Calculated properties

yellow thallium monoiodide was studied in optB86b-vdW, where its density equals 7.12 g/cm3 and its signed distance to the hull of all other phases (positive above) equals -152 meV/atom. Experiment gives it a density of 7.09 g/cm³ (288 to 298 K).
cubic Co6LiY12 (Im-3) was studied in DFT-r2SCAN, where its density equals 5.06 g/cm3, its signed distance to the hull of all other phases (positive above) equals 37 meV/atom, its cohesive energy (E_coh) equals 4.21 eV atom⁻¹ and its DOS at E_F equals 0.94 per eV per atom.
A (010) slab of orthorhombic BaMg40N32Zn7 (Imm2) was studied in DFT-r2SCAN (remark: may be polar), where its surface energy σ equals 1.0 J/m2.
Interstitial H in Ag2HgSiSe3S (Cm) was studied in a hydrogen-like model (on r2SCAN+rVV10's band mass) (remark: a hydrogen-like estimate), where its donor ionisation energy E_C − E_D calculated with HSE06 equals 0.01 eV and its deepest defect level from the nearest band edge (HSE06) equals 0.01 eV.
The F_i defect in cubic Cu7Si (Fm-3m) was studied in DFT-r2SCAN, where its effective volume of one added fluorine atom equals 16.0 Å^3 and its net cell magnetic moment change ΔM for one added F atom equals 0.00 Bohr magnetons.
Within DFT-r2SCAN, monoclinic CrS3V (P21/m) is found to have a shear modulus G of 46 GPa and a Young's modulus of elasticity of 113 GPa.
Within DFT-r2SCAN, orthorhombic Cu4Ge4Sc3 (Immm) is found to have a heat of formation of -0.6 eV atom⁻¹.
inverse Heusler CoFe2Si (F-43m) was studied in DFT-r2SCAN, where its volume equals 11 Å3/atom.
Within DFT-r2SCAN, tetragonal GeLuTa (P4/nmm) is found to have a largest local moment of 0.17 Bohr magnetons, a saturation magnetization of 0.12 T and a modulus of the electron spin polarization P(E_F) of 30 %.
Within DFT-r2SCAN, a (110) slab of cubic PaTc2Ti (Fm-3m) is found to have a WF of 3.9 eV.
Within DD-r2SCANH with spin-orbit coupling, rhombohedral Br3InSn (R3c) is found to have a calculated band gap of 4.2 eV.
Within DFT-HSE06, cubic Cd24Hg7Se32Zn (P-43m) is found to have a calculated band gap of 1.1 eV.
A (001) slab of monoclinic TaTi4V (C2/m) was studied in DFT-r2SCAN, where its surface energy σ equals 2.2 J/m2.
Ni2VGa (I4/mmm) was studied in DFT-r2SCAN, where its heat of formation equals -0.3 eV atom⁻¹.
Within r2SCAN+rVV10, Janus SnSeS (P3m1) is found to have a heat of formation of -0.5 eV atom⁻¹.
Within DFT-r2SCAN, a (113) slab of tetragonal GeLaNi2Sb (P4/nmm) (ISPIN = 1) is found to have a surface energy σ of 1.2 J/m2.
Within r2SCAN for the defects, against the other code's G0W0 band edges, akimotoite (MgSiO3) (R-3) is found to have a p-type doping limit above the G0W0 VBM of 2.36 eV and an n-type dopability limit E_C − E_F (E_C from one-shot GW) of 3.19 eV.
Within DFT-r2SCAN, trigonal In2Pd2Tl (P-3m1) is found to have a heat of formation of -0.4 eV atom⁻¹.
Within r2SCAN+rVV10, tetragonal CaO9Sr2Zr3 (P4/mmm) is found to have an electron effective mass for density of states calculations of 1.36 m₀, a hole DOS mass of 5.41 m₀, a smallest splitting between the lowest and next conduction bands near the conduction band minimum of 0.00 eV, a lightest principal electron mass of 0.55 m₀, a largest principal value of the conduction-band effective mass tensor of 0.59 m₀ and an abs(E_c↑ − E_c↓) of 0.00 eV.
trigonal Ba3N4O9Si6 (P3) was studied in G0W0 with the Bethe-Salpeter equation (from r2SCAN), where its G0W0-BSE energy of the first direct exciton equals 6.46 eV and its calculated excitonic binding energy entering the optical bandgap equals 0.93 eV.
Within BEEF-vdW, on RPBE's structures, the (112) surface of Fe3Co4Ge (P4/mmm) is found to have an O adsorption energy (BEEF-vdW) of -0.64 eV.
orthorhombic CaS4Tm2 (Pnma) was studied in DFT-r2SCAN, where its volume equals 23 Å3/atom.
A (310) slab of tetragonal NZr2 (P42/mnm) was studied in DFT-r2SCAN, where its WF equals 3.8 eV.
Within DFT-HSE06, LuYO3 (P63cm) is found to have a calculated minimum direct energy gap of 4.77 eV and a calculated band gap including spin-orbit coupling of 4.76 eV.
Within DFT-r2SCAN, cubic CoIr3 (Pm-3m) is found to have a density of 19.49 g/cm3, a signed distance to the hull of all other phases (positive above) of 42 meV/atom, a cohesive energy (E_coh) of 6.48 eV atom⁻¹ and a DOS at E_F of 0.90 per eV per atom.
Within r2SCAN+rVV10, orthorhombic GaHo2Te (Cmcm) is found to have a B_0 of 73 GPa.
A (010) slab of orthorhombic LaNi (Cmcm) was studied in the study of adsorption in BEEF-vdW (on RPBE's structures), where its BEEF-vdW ensemble spread of the O* binding energy equals 0.33 eV.
Within DFT-r2SCAN, MgPtF6 (R-3) is found to have a net magnetization of 0.0 μB/atom.
trigonal Na2O9Sn4 (P-3c1) was studied in DFT-r2SCAN, where its heat of formation equals -1.8 eV atom⁻¹.
triclinic AuO3Se (P-1) was studied in DD-r2SCANH with spin-orbit coupling, where its calculated band gap equals 2.7 eV.
monoclinic KNb4O18Sb5 (Cm) was studied in r2SCAN+rVV10, where its shear modulus G equals 51 GPa and its Young's modulus of elasticity equals 124 GPa.
A (111) slab of orthorhombic ScGe (scandium monogermanide) (Cmcm) was studied in DFT-r2SCAN, where its WF equals 4.2 eV.